Within DFT-PBEsol, SrNiGe2 (space group R-3m) is found to have an E_f of -0.56 eV/atom. Within DFT-PBEsol, Zr8OsRu (space group P-1) is found to have an E_f of -0.25 eV/atom. Within DFT-PBEsol, BaCa2Mg2In2 (space group R-3m) is found to have an E_f of -0.31 eV/atom. Within r2SCAN+D3(BJ), a 2D sheet of InSiTe3 (space group C2/m) (number of layers: 1) is found to have an E_f of -0.22 eV/atom. Within r2SCAN+SOC, In6HgTe4 (space group P-1) (remark: doubtful: it includes the strain energy of another functional's geometry) is found to have an E_f of -0.24 eV/atom. Within r2SCAN-L, Ti3Si5Ge (space group C2) (remark: doubtful: it includes the strain energy of another functional's geometry) is found to have an E_f of -0.38 eV/atom. PtNi2Si4 (space group R-3m) was studied in DFT-r2SCAN, where its E_f equals -0.48 eV/atom. Ta4NbGe3 (space group I4/mcm) was studied in DFT-HSE06 (remark: doubtful: it includes the strain energy of another functional's geometry), where its E_f equals -0.49 eV/atom. Ta3NbW4 (space group Pmmm) was studied in rev-vdW-DF2 (remark: doubtful: it includes the strain energy of another functional's geometry), where its E_f equals -0.08 eV/atom. Within HSE06+D3(BJ), Sn3S4Te2 (space group C2/m) is found to have an E_f of -0.41 eV/atom. Ba2ZnBi2 (space group Ibam) was studied in DFT-r2SCAN, where its E_f equals -0.94 eV/atom. Within PET-OMat-S (machine-learned potential), FePd2Cu (space group I4/mmm) is found to have an E_f of -0.11 eV/atom. Cs2PbO2 (space group P-1) was studied in DFT-PBEsol, where its E_f equals -1.27 eV/atom. Within PET-OMat-S (machine-learned potential), Pb8Se5STe2 (space group F222) is found to have an E_f of -0.51 eV/atom. TiZrTaSe6 (space group R3) was studied in r2SCAN+D3(BJ), where its E_f equals -1.25 eV/atom. Na2CdSiSe4 (space group I-4) was studied in rev-vdW-DF2 (remark: doubtful: it includes the strain energy of another functional's geometry), where its E_f equals -0.75 eV/atom.